Simulation summary

| Compound | Space group | Functional | Hole effective mass (harmonic mean over directions) [m0] |
|---|---|---|---|
| Bi₃AsSe₆ | R3m, no. 160 | r²SCAN-L | 0.322 |
| cesium rubidium zinc sulfide (CsRbZnS) | F4̄3m, no. 216 | r²SCAN | 1.117 |